formula, method, remark, distance to the closest Au atom at the energetically most favorable site [angstrom], "adsorption height at the most stable site, measured from the clean surface's topmost atom [angstrom]", Bader charge at the lowest-energy site [e], unsigned Hirshfeld spin moment of the adatom in its ground-state adsorption site [Bohr magnetons]
individual Rh atom on the (100) surface of Au, r2SCAN+rVV10, "the adatom is metastable, as it's lower once it enters or rearranges the surface; functionals disagree on its spin", 2.61, 1.40, 0.16, 1.03